Calculated properties

Q: What does SevenNet-0 (machine-learned potential) give for InPO2S2 [P1]?
A: The compression modulus is 15 GPa.